| crystal | system | method | remark | result |
|---|---|---|---|---|
| Si(110), with one H on each top Si atom | band of the umbrella of CH3 bonded to Si (3 modes per cell) at the reacting site after the step Si-H* + SiMe3(NMe2) → Si-SiMe3* + HNMe2, 1.3 nm² cell | r2SCAN+rVV10 | the product may have lower forms | minimum harmonic wavenumber among the band's modes 1254 cm-1; highest harmonic normal-mode frequency within the band 1266 cm-1; harmonic frequency ω seen with the IR field perpendicular to the surface plane 1265 cm-1; band position (harmonic, electric vector parallel to the surface) 1256 cm-1 |
| α-cristobalite SiO2(101) with 4.9 single silanols per nm² | band of the rock of CH2 bonded to C and N (mixed with the rock of CH3 bonded to C; the lower in wavenumber of 2 such; 2 modes per cell) at the reacting site after the step O-H* + Hf(NEtMe)4 → O-Hf(NEtMe)3* + HNEtMe, 1.6 nm² cell | r2SCAN+rVV10 | such values missed their lab check in r2SCAN+rVV10; the product may have lower forms | minimum harmonic wavenumber among the band's modes 783 cm-1; highest harmonic normal-mode frequency within the band 809 cm-1 |
| otherwise hydrogen-covered germanium (110) face | band of the Ge-H stretch of GeH bonded to three Ge (2 modes per cell) at the reacting site after the step SiH3CH3(g) → SiH2CH3* + H* (at two bonded surface atoms (bare Ge and bare Ge)), 1.4 nm² cell | r2SCAN+rVV10 | the product may have lower forms | minimum harmonic wavenumber among the band's modes 2031 cm-1; highest harmonic normal-mode frequency within the band 2040 cm-1 |
| hydroxylated MgO(111), with 13.1 bridging OH per nm² | band of the umbrella of CH3 bonded to Si (3 modes per cell) at the reacting site after the step O-H* + SiMe3(NMe2) → O-SiMe3* + HNMe2, 0.9 nm² cell | r2SCAN+rVV10 | such values missed their lab check in r2SCAN+rVV10; the product may have lower forms | minimum harmonic wavenumber among the band's modes 1245 cm-1; highest harmonic normal-mode frequency within the band 1260 cm-1; harmonic frequency ω seen with the IR field perpendicular to the surface plane 1260 cm-1; band position (harmonic, electric vector parallel to the surface) 1245 cm-1 |
| (2×1)-reconstructed Si0.5Ge0.5(100) surface with each dimer atom capped by a single H | band of the antisymmetric C-H stretch of CH3 bonded to N (the lower in wavenumber of 2 such; 9 modes per cell) at the reacting site after the step Si-H* + Hf(NMe2)4 → Si-Hf(NMe2)3* + HNMe2, 1.2 nm² cell | r2SCAN+rVV10 | one random arrangement of the alloy; the product may have lower forms | minimum harmonic wavenumber among the band's modes 2981 cm-1; highest harmonic normal-mode frequency within the band 3013 cm-1 |
| β-Si3N4(0001) with 6.0 NH2/nm² and 6.0 NH/nm² | band of the umbrella of CH3 bonded to N (mixed with the antisymmetric deformation of CH3 bonded to N; 4 modes per cell) at the reacting site after the step N-H* + SiMe2(NMe2)2 → N-SiMe(NMe2)2* + CH4, 1.5 nm² cell | r2SCAN+rVV10 | such values missed their lab check in r2SCAN+rVV10; the product may have lower forms | minimum harmonic wavenumber among the band's modes 1430 cm-1; highest harmonic normal-mode frequency within the band 1463 cm-1 |
| amorphous Al2O3 with 7.2 OH/nm² | band of the rock of CH3 bonded to Si (the higher in wavenumber of 2 such; 3 modes per cell) at the reacting site after the step O-H* + SiMe3(NMe2) → O-SiMe3* + HNMe2, 1.1 nm² cell | r2SCAN+rVV10 | such values missed their lab check in r2SCAN+rVV10; one small patch, and a learned potential made the glass; the product may have lower forms | minimum harmonic wavenumber among the band's modes 848 cm-1; highest harmonic normal-mode frequency within the band 869 cm-1 |
| hydroxylated monoclinic ZrO2(-111), with 2.3 terminal OH, 2.3 bridging OH and 2.3 H2O per nm² | band of the wag of OH2 bonded to Zr (mixed with the rock of OH2 bonded to Zr; 3 modes per cell), 1.3 nm² cell | r2SCAN+rVV10 | such values missed their lab check in r2SCAN+rVV10 | minimum harmonic wavenumber among the band's modes 1048 cm-1; highest harmonic normal-mode frequency within the band 1053 cm-1 |
| 4H-SiC(000-1), with one H on each top C atom | band of the bend of CH bonded to three Si (mixed with the antisymmetric Si-C stretch of CH bonded to three Si; 11 modes per cell), 1.0 nm² cell | r2SCAN+rVV10 | - | minimum harmonic wavenumber among the band's modes 879 cm-1; highest harmonic normal-mode frequency within the band 909 cm-1 |
| (10-10) surface of AlN with one NH2 group bonded to each outermost aluminum and one hydrogen atom to each outermost nitrogen | band of the N-H stretch of weakly hydrogen-bonded NH bonded to three Al (6 modes per cell), 0.9 nm² cell | r2SCAN+rVV10 | - | minimum harmonic wavenumber among the band's modes 3291 cm-1; highest harmonic normal-mode frequency within the band 3297 cm-1 |
| H-terminated diamond(111) (one H per surface C atom) | band of the C-H stretch of CH bonded to three C (4 modes per cell) at the reacting site before the step C-H* + SiMe3(NMe2) → C-SiMe3* + HNMe2, 0.9 nm² cell | r2SCAN+rVV10 | - | minimum harmonic wavenumber among the band's modes 2915 cm-1; highest harmonic normal-mode frequency within the band 2926 cm-1 |
| hydroxylated bixbyite-phase In2O3(111) with 3.4 × 10¹⁴ bridging OH per cm² | band of the rock of CH3 bonded to Si (the highest in wavenumber of 3 such; 3 modes per cell) at the reacting site after the step O-H* + SiMe3(NMe2) → O-SiMe3* + HNMe2, 1.8 nm² cell | r2SCAN+rVV10 | such values missed their lab check in r2SCAN+rVV10; noisy force constants; the product may have lower forms | minimum harmonic wavenumber among the band's modes 824 cm-1; highest harmonic normal-mode frequency within the band 849 cm-1 |